Computed values

crystal  case  functional  remark  result
reaction Ni(EtCp)2* → Ni(cyclo[C(CHCH3)CHCHCHCH])(EtCp)* + H* on Ni-terminated δ-Ni2Si(100) (axes b < a < c)  -  rev-vdW-DF2  this method missed its lab check  E$_a$ from the adsorbed reactant 0.61 eV; transition-state energy relative to the gas-phase reactant -1.49 eV
CH$_3$C(CH$_3$)CH$_3$* → CH$_3$C(CH$_2$)CH$_3$* + H* on the Si-terminated tetragonal WSi$_2$(112) surface  -  RPBE//rev-vdW-DF2  -  E$_a$ from the adsorbed reactant 1.98 eV
reaction Ir(hfac)(CO)* → Ir(hfac)* + CO* on Ir(211)  hfac: hexafluoroacetylacetonate  RPBE//rev-vdW-DF2  the top lies below the separated reactants or products  E$_a$ from the adsorbed reactant -0.01 eV
reaction NiCp(NO)* → Ni(cyclo[CCHCHCHCH])(NO)* + H* on Al/Ni-terminated NiAl(110)  -  r2SCAN+rVV10//rev-vdW-DF2  the same calculation in rev-vdW-DF2 missed its lab check  E$_a$ from the adsorbed reactant 1.52 eV; transition-state energy relative to the gas-phase reactant -0.98 eV
cyclo[CH$_2$CH$_2$CH$_2$CHCH$_2$CH$_2$CHCH]* → cod* + H* on Rh(211)  cod: 1,5-cyclooctadiene  rev-vdW-DF2  this method missed its lab check  E$_a$ from the adsorbed reactant 0.27 eV
surface decomposition of CH$_3$CH(CH$_3$)NH* to CH$_3$CH(CH$_3$)N* + H* on the Al termination of θ-CuAl$_2$(001)  -  optB88-vdW//rev-vdW-DF2  the same calculation in rev-vdW-DF2 missed its lab check  E$_a$ from the adsorbed reactant 1.17 eV
surface reaction MoO(H$_2$O)N(ads) → MoON(ads) + H$_2$O(ads) on Mo/N-terminated β-Mo$_2$N(001)  -  RPBE//rev-vdW-DF2  -  E$_a$ from the adsorbed reactant 0.51 eV
elementary step SiCl$_2$F* + * → SiCl$_2$* + F* on Mo$_5$Si$_3$(110) with Si termination  -  RPBE//rev-vdW-DF2  -  E$_a$ from the adsorbed reactant 0.45 eV
decomposition of chemisorbed or physisorbed Al(CH$_3$)ClF to surface-bound Al(CH$_3$)F and Cl on Al/Ir-terminated IrAl(110)  -  r2SCAN+rVV10//rev-vdW-DF2  the same calculation in rev-vdW-DF2 missed its lab check  E$_a$ from the adsorbed reactant 0.30 eV; transition-state energy relative to the gas-phase reactant -2.05 eV
the reaction SiH3SiHSiH3* → SiH3SiH* + SiH3* on Si-terminated MnP-type RhSi(011) (axes b < a < c)  -  optB88-vdW//rev-vdW-DF2  the same calculation in rev-vdW-DF2 missed its lab check; an adsorbate has partly split  E$_a$ from the adsorbed reactant 0.46 eV
the reaction PH2* → PH* + H* on Si-terminated hexagonal MoSi2(10-11)  -  RPBE//rev-vdW-DF2  the surface itself rearranges; the saddle is mainly another motion than the bond's breaking  E$_a$ from the adsorbed reactant 0.73 eV
decomposition of chemisorbed or physisorbed AlH$_2$F to surface-bound AlHF and H on Al/Rh-terminated RhAl(110)  -  optB88-vdW//rev-vdW-DF2  the same calculation in rev-vdW-DF2 missed its lab check  E$_a$ from the adsorbed reactant 0.02 eV; transition-state energy relative to the gas-phase reactant -2.84 eV
the reaction Ti(NH2)I3* → Ti(HI)(NH)I2* on N/Ti-terminated TiN(100)  -  r2SCAN+rVV10//rev-vdW-DF2  the same calculation in rev-vdW-DF2 missed its lab check  E$_a$ from the adsorbed reactant 2.65 eV
the reaction cyclo[C(C(C)(CH2))CCC(CH2)CHCH]* → cyclo[C(CH2)CCCCHCH]* + CH2CC* on Ru(10-15)  -  rev-vdW-DF2  this method missed its lab check  E$_a$ from the adsorbed reactant 1.45 eV
reaction Co(EtCp)2* → Co(cyclo[C(CHCH3)CHCHCHCH])(EtCp)* + H* on Al/Co-terminated CoAl(110) precovered with 1.9 CH3CH(CH2)CH3 per nm²  1.6 nm² surface supercell  r2SCAN+rVV10//rev-vdW-DF2  the same calculation in rev-vdW-DF2 missed its lab check on clean surfaces' barriers; the energy of spin polarization is rev-vdW-DF2's; the program warned about an electronic state; the slab's lower magnetic state isn't used  E$_a$ from the adsorbed reactant 0.71 eV
SiHF$_2$(ads) → SiHF(ads) + F(ads) on the Mo(110) surface  -  optB88-vdW//rev-vdW-DF2  the same calculation in rev-vdW-DF2 missed its lab check  E$_a$ from the adsorbed reactant 0.49 eV